First-principles data

freestanding (001)-oriented tetragonal ZrO2 (P42/nmc) thin film with a thickness of 6 cation layers, 1 O replaced with 1 NH per face per 26 Å² surface unit cell, indices based on a 3.6 × 3.6 × 5.2 Å unit cell / HSE06 on r2SCAN+rVV10 geometries (remark: not checked against measurements; sensitive to the arrangement of H; the k-mesh can miss a band edge) / electron affinity E_vac − EC (bulk EC, avg. of both faces) 2.16 eV
a free-standing (111) film of 5 cation layers cut from polar orthorhombic (Pca21) Hf0.5Zr0.5O2, polar axis c, Hf and Zr in alternate planes, with 1 × (F⁻ added on the positive face and O replaced by F on the negative face) per 45 Å² cell / r2SCAN+rVV10 (remark: not checked against measurements; the k-mesh can miss a band edge) / bulk-based EA of the positively polarized surface 3.13 eV / EA (bulk band edge, negative polar face) 2.63 eV
freestanding (-101)-oriented monoclinic HfO2 (P21/c) thin film with a thickness of 8 cation layers, bare slab subjected to a biaxial strain of +1.5% / HSE06 on r2SCAN+rVV10 geometries (remark: not checked against measurements; the k-mesh can miss a band edge) / electron affinity E_vac − EC (bulk EC, avg. of both faces) 1.54 eV